Calculated properties

Calculations on the gas-phase reaction SnH3(OH) → SnH2(OH) + H with PBE0-D3(BJ) yield a length of the Sn-H bond to the dissociating ligand before dissociation of 1.711 Å, a summed Wiberg-Mayer bond order to the departing ligand of 0.91, an inverse compliance constant of the breaking bond of 218 N/m, a net Bader charge on the leaving group in the reactant of -0.35 e and an electronic dissociation energy with fragments kept at their geometries in the reactant of 314 kJ/mol. With PBE0-D3(BJ), we obtain for the gas-phase reaction SnH2I2 → SnHI2 + H a length of the Sn-H bond to the dissociating ligand before dissociation of 1.702 Å, a summed Wiberg-Mayer bond order to the departing ligand of 0.90, an inverse compliance constant of the breaking bond of 224 N/m, a net Bader charge on the leaving group in the reactant of -0.30 e and an electronic dissociation energy with fragments kept at their geometries in the reactant of 290 kJ/mol. Calculations on the gas-phase reaction SnH3(NMe2) → SnH2(NMe2) + H with PBE0-D3(BJ) yield a length of the Sn-H bond to the dissociating ligand before dissociation of 1.721 Å, a summed Wiberg-Mayer bond order to the departing ligand of 0.90, an inverse compliance constant of the breaking bond of 207 N/m, a net Bader charge on the leaving group in the reactant of -0.36 e and an electronic dissociation energy with fragments kept at their geometries in the reactant of 302 kJ/mol. Calculations on the gas-phase reaction SnHI3 → SnI3 + H with PBE0-D3(BJ) yield a length of the Sn-H bond to the dissociating ligand before dissociation of 1.703 Å, a summed Wiberg-Mayer bond order to the departing ligand of 0.86, an inverse compliance constant of the breaking bond of 223 N/m, a net Bader charge on the leaving group in the reactant of -0.28 e and an electronic dissociation energy with fragments kept at their geometries in the reactant of 267 kJ/mol. Calculations on the gas-phase reaction SnH3(OMe) → SnH2(OMe) + H with PBE0-D3(BJ) yield a length of the Sn-H bond to the dissociating ligand before dissociation of 1.711 Å, a summed Wiberg-Mayer bond order to the departing ligand of 0.92, an inverse compliance constant of the breaking bond of 218 N/m, a net Bader charge on the leaving group in the reactant of -0.35 e and an electronic dissociation energy with fragments kept at their geometries in the reactant of 315 kJ/mol.